DFT results

reaction CN* → C* + N* on Si-terminated tetragonal MoSi2(112); harmonic transition-state theory on optB88-vdW//rev-vdW-DF2 (remark: the same calculation in rev-vdW-DF2 missed its lab check on barriers; the surface itself rearranges; a much lower path may exist); 200 °C forward rate constant, log10(k/s⁻¹) -8.0; 300 °C forward rate constant, log10(k/s⁻¹) -4.6; 400 °C forward rate constant, log10(k/s⁻¹) -2.3; log10 of the reverse reaction rate per site in s⁻¹ at unit coverages and 300 °C -4.2
InGaZnO4 (P2/m), Hg on Ga's site, with its cations ordered, net spin 1 μB at charge 0 and 0 μB at charge -1; HISS (remark: such values missed their lab check); emission bandwidth at 0 K for electron capture by a center of charge 0 0.48 eV; emission linewidth at 0 K for hole capture by the -1 charge state 0.44 eV
unsupported 8-cation-layer HfO₂ (100) slab cleaved from the tetragonal P42/nmc phase, Miller indices based on a 3.6 × 3.6 × 5.2 Å unit cell, replacement of 3 O with 2 N, 1 such per 37 Å² cell on each surface; r2SCAN+rVV10 (remark: not checked against measurements; it may have no barrier to the lower form; only metastable; the k-mesh can miss a band edge); bulk-referenced electron affinity (average of the two surfaces) 1.27 eV
the reaction cyclo[C(CH2CH3)CH2CH2CH2CHCH]* → cyclo[C(CH2CH3)CH2CH2CHCHCH]* + H* on Ru(10-11); harmonic transition-state theory on optB88-vdW//rev-vdW-DF2 (remark: the same calculation in rev-vdW-DF2 missed its lab check on barriers); 200 °C forward rate constant, log10(k/s⁻¹) 12.4; 300 °C forward rate constant, log10(k/s⁻¹) 12.5; 400 °C forward rate constant, log10(k/s⁻¹) 12.6; log10 of the reverse reaction rate per site in s⁻¹ at unit coverages and 300 °C 6.9
dried amorphous SiO2, with strained, exposed Si and 1.4 free OH per nm², reaction [C4H9S]* + MoCl5 → Cl* + [C4H9S]MoCl4 at a full inhibitor layer of butanethiol (bound by BuSH → C4H9S* + H*; 0.7 per nm²), 1.45 nm² cell; r2SCAN+rVV10 (remark: an unconfirmed saddle; one patch of a glass that a learned potential made; the slab has a lower form); Mo–S distance between the reacting atoms in the transition state 2.36 Å; Cl–Si distance between the reacting atoms in the transition state 2.21 Å; Mo–Cl distance between the reacting atoms in the transition state 2.81 Å; S–Si distance between the reacting atoms in the transition state 2.85 Å
monoclinic AuAl (P2₁/m, #11), J ∥ [010] on (100), single crystal, Fuchs-Sondheimer-type diffuse surfaces with p = 0; r2SCAN + a Boltzmann size-effect model (remark: not checked against measurements; its bulk resistivity comes from a calculation that missed its lab check); line resistivity at 295 K (5 nm CD, aspect ratio 1) 37.5 uOhm cm; line resistivity at 295 K (10 nm CD, aspect ratio 1) 25.9 uOhm cm; line resistivity at 295 K (20 nm CD, aspect ratio 1) 20.0 uOhm cm
reaction Co(CO)₄(g) + 4 SiH₃Cl(g) → CoSi₂(s) + 2 SiCl₂(g) + 4 CO(g) + 6 H₂(g), per Co(CO)₄ consumed; r2SCAN+rVV10//rev-vdW-DF2 (remark: this method missed its lab check, putting depositions too far uphill); reaction energy from total electronic energies 4.16 eV; Gibbs free energy of reaction at 200 °C and 1 bar partial pressure of each gas -0.33 eV; Gibbs free energy of reaction at 300 °C and 1 bar partial pressure of each gas -1.17 eV; Gibbs free energy of reaction at 400 °C and 1 bar partial pressure of each gas -2.01 eV
oxygen vacancy (V_O) close to the interface between amorphous Al₂O₃ and amorphous InGaZnO₄, 2.0 Å from interface 1 in a-Al₂O₃, coordinated by 2 Al and 1 In, E_F at the a-InGaZnO₄ VBM, chemical potential referenced to O₂ molecules; HISS (remark: one site in one model; a lower structure may be missing; not checked against measurements); ΔE_f, charge state +2 -1.97 eV
bare α-Al2O3(0001), band of the C-H stretch of CH3 bonded to N (the 3rd highest in wavenumber of 3 such; 2 modes per cell) at the reacting site after the step SiMe3(NMe2) → SiMe3* + NMe2*, 1.4 nm² cell; r2SCAN+rVV10 (remark: the product may have lower forms); d_avg of the bonds involved in the stretching mode 1.109 Å; bond-parallel Cartesian force constant k_∥ between the two bonded atoms 25.1 eV/Å²
saddle point for the gas-phase RuOF₄ + NH₃ → Ru(NH₂)(OH)F₄ addition, on the triplet potential energy surface; ωB97X-D3(BJ) (remark: spin-contaminated); breaking hydrogen–nitrogen bond distance 1.37 Å; H–N Mayer BO (bond being broken) 0.39; incipient Ru–N bond distance 2.08 Å; Ru–N Mayer bond order (forming bond) 0.67; incipient H–O bond distance 1.12 Å; H–O Mayer bond order (forming bond) 0.58
pseudomorphic In₀.₅Ga₀.₅As/InP(001), As atom (bonded to 2 Ga at 2.49 Å and 2 In at 2.62 Å; 9.6 Å into the In0.5Ga0.5As from the interface) in a stack; PBEsol ΔSCF on HSE06 geometries (remark: atoms' shifts narrowly missed their lab check; one small model of the interface; the alloy is an ordered stand-in); As 3d binding energy shift relative to the average inside the In₀.₅Ga₀.₅As layer 0.00 eV; initial-state contribution to the As 3d core-level shift relative to the mean line inside the In₀.₅Ga₀.₅As 0.00 eV; final-state screening component of the As 3d XPS shift from the mean line in the bulk-like region of the In₀.₅Ga₀.₅As 0.00 eV
(2×1)-reconstructed Si(100) surface with each dimer atom capped by a single F, etch step (*Si)2(*SiF)SiF + H2O(g) + H2O(g) → (*Si)2(*SiF)Si(OH) + HF(g) + H2O(g) (H2O replacing F, with a second H2O as the proton's relay), in-plane cell area of 1.18 nm²; r2SCAN+rVV10; change in perpendicular dipole moment per cell from the starting surface to the end of the step (positive towards the vacuum, any evolved gas removed) 0.24 e Å
hexagonal Zr₆CuBi₂ (P-62m, #189), relaxed using the r2SCAN functional; GGA-PBEsol; (ρ₀λ)_a, constant mean free path 42.6 ×10⁻¹⁶ Ω m²; resistivity–mean free path product for transport along c, constant-λ approximation 8.98 ×10⁻¹⁶ Ω m²; ρλ product (constant mean free path, from the direction-averaged conductivity) 19.0 ×10⁻¹⁶ Ω m²
zinc blende GaP (F-43m, #216), V_{P}, charge +2, spin 1/2, about C3v symmetry, nucleus: Ga with 3 P at 2.31 Å, 4.32 Å from the atom with the most spin; DD-PBE0 on HSE06 geometries (remark: this charge is never the stable one; the isotropic part lacks core polarization); isotropic hyperfine parameter a(⁶⁹Ga) 30.2 MHz; ⁶⁹Ga anisotropic hyperfine parameter b (A∥ = a + 2b) 23.7 MHz
fragmentation of an isolated BBr₃(CO) molecule into BBr₃⁻ and CO upon electron attachment; B2GP-PLYP-D3(BJ)//ωB97X-D3(BJ) (remark: not checked against measurements); thermodynamic energy threshold E_thr at 0 K -0.79 eV
amorphous In-Ga-Zn oxide (In:Ga:Zn = 2:3:1), Zn atom (bonded to 5 O; 3.02 Å from the defect) at an O vacancy holding one H (charge +1; as H on metal; the missing O was bonded to 1 In, 2 Ga and 1 Zn; nearest metals Ga at 2.0 Å, Ga at 2.2 Å, Zn at 2.2 Å, In at 2.6 Å and Ga at 2.9 Å); r²SCAN (remark: such values missed their lab check; a learned potential made the glass; includes a lasting rearrangement of the glass); ⁶⁷Zn quadrupolar coupling constant C_Q 20.9 MHz; asymmetry parameter η of the electric field gradient tensor 0.33
C₂H₄ on hydroxyl-covered rutile SnO₂ (110) with μ1-OH and bridging OH densities of 4.7 and 4.7 nm⁻², respectively, molecular adsorption, coverage 0.78 nm⁻²; r2SCAN+rVV10; net Bader charge of the adsorbate 0.02 e; adsorption-induced vacuum level shift -0.08 eV
a single Cu adatom on W(110) with Mg in a quarter of its top layer; r2SCAN+rVV10 (remark: this method missed its lab check on metal adatoms; the added element's arrangement is assumed); adatom adsorption energy E_ads (gas-phase atom as zero, negative if bound) -4.098 eV
a-In–Ga–Zn–O with cation ratio In:Ga:Zn = 1:1:2, O atom (bonded to 2 In, 1 Ga and 1 Zn at 1.99 to 2.25 Å), no defects, quench #3; r²SCAN (remark: such values missed their lab check; a learned potential made the glass; the sign means little, as η is near 1); ¹⁷O quadrupolar coupling constant C_Q 2.57 MHz; asymmetry parameter η of the electric field gradient tensor 0.98
atomic H adsorbed on Ge(100)-(2×1), with one H on each dimer atom, coverage 0.78 per nm², reacted: H2 (with H from the surface, unbound); rev-vdW-DF2//r2SCAN+rVV10 (remark: not checked against measurements; other products may be lower); reactive chemisorption energy, gas-phase reference (negative = exothermic) -1.73 eV
Cu–Lu pair (neutral atoms, isolated), energies in the center-of-mass system, collision at zero impact parameter, lowest state found; scalar-relativistic r2SCAN (remark: not checked against measurements); distance of closest approach at 1 eV 1.845 Å; distance of closest approach at 3 eV 1.733 Å; distance of closest approach at 10 eV 1.528 Å; distance of closest approach at 30 eV 1.309 Å; distance of closest approach at 100 eV 1.065 Å; distance of closest approach at 300 eV 0.850 Å
bare (100) face of TiN, Si atom (bonded to H and 3 C) of intact adsorbed SiHMe3, coverage 0.86 × 10¹⁴ cm⁻²; PBEsol ΔSCF on r2SCAN+rVV10 geometries (remark: not checked against measurements; the hole is probably overscreened in this small cell); core-level Si 2p3/2 binding-energy shift (relative to Si bonded to H and 3 C in gaseous SiHMe3, after adding the adsorbate-free surface's work function) -1.21 eV
H₂O_ads + O_ads → 2 OH_ads over TaSi₂(10-12) with Si termination; rev-vdW-DF2 (remark: not checked against measurements; the surface itself rearranges); ΔE_r (each adsorbed species calculated separately) -0.31 eV
amorphous Si3N4 with 4.3 NH2 and 4.3 NH per nm², reaction W(CO)6 → W(CO)5* + CO, 1.16 nm² cell; rev-vdW-DF2//r2SCAN+rVV10 (remark: r2SCAN+rVV10 missed its lab check on barriers; its edge-sharing tetrahedra may be unusually reactive; one patch of a glass that a learned potential made; the slab has a lower form); barrier height measured from the adsorbed state 1.27 eV; E_TS relative to the separated reactants 0.80 eV
a single Mo adatom on Ir(100); GGA-PBEsol (remark: the same calculation in r2SCAN+rVV10 missed its lab check on barriers); adatom migration barrier for hopping in the most favorable direction 1.366 eV; adatom–substrate atom exchange barrier 1.138 eV
gas-phase reaction Ca(allyl)2 → Ca(allyl) + allyl; CCSD(T)//PBE0-D3(BJ) (remark: not checked against measurements; the program warned about an electronic state); BDE at 298 K 249.5 kJ mol⁻¹
gaseous RhCl4, name: rhodium tetrachloride; ωB97M-V without VV10//ωB97X-D3(BJ) (remark: not checked against measurements); isotropic static electronic polarizability 16.0 Å^3
SiH₃Cl* → SiH₂Cl* + H* on the Si-terminated NbSi₂(10-12) surface; harmonic transition-state theory on r2SCAN+rVV10//rev-vdW-DF2 (remark: the same calculation in rev-vdW-DF2 missed its lab check on barriers); 200 °C forward rate constant, log10(k/s⁻¹) 13.0; 300 °C forward rate constant, log10(k/s⁻¹) 13.1; 400 °C forward rate constant, log10(k/s⁻¹) 13.1; log10 of the reverse reaction rate per site in s⁻¹ at unit coverages and 300 °C 8.1; log10 of the reaction probability per incident gas molecule at 300 °C 0.0
reaction MoO2F2(g) + 3/2 N2H4(g) → Mo(s) + 3/2 N2(g) + 2 H2O(g) + 2 HF(g); r2SCAN+rVV10//rev-vdW-DF2 (remark: this method missed its lab check, putting depositions too far uphill); reaction energy from total electronic energies 0.14 eV; Gibbs free energy of reaction at 200 °C and 1 bar partial pressure of each gas -2.02 eV; Gibbs free energy of reaction at 300 °C and 1 bar partial pressure of each gas -2.43 eV; Gibbs free energy of reaction at 400 °C and 1 bar partial pressure of each gas -2.84 eV
gas-phase reaction WBr5 → WBr4 + Br; a collision-limit estimate on r2SCAN-D4//PBE0-D3(BJ) with Lindemann falloff (remark: not checked against measurements; spin-orbit coupling is treated only roughly); upper-limit log10 k (k in s⁻¹) at 300 °C with 100 Pa of N₂ as bath gas -2.6
the aqueous cleavage of the Si-Si bond of Si(OH)F2-SiH3 (a cluster model of silicon) by OH⁻, 3 further explicit waters, etchant at 1 mol/L, associative path; ωB97M-V/C-PCM//B3LYP-D4 (remark: this method missed its lab check; the change with temperature is unreliable); common logarithm of the transition-state theory (TST) rate per bond per second in 1 molar etchant at 80 °C 5.8
gas-phase dissociative ionization e⁻ + NbF4(NHMe) → NbF3(NHMe) + F⁺ + 2 e⁻; B2GP-PLYP-D3(BJ)//ωB97X-D3(BJ) (remark: not checked against measurements); thermodynamic energy threshold E_thr at 0 K 22.79 eV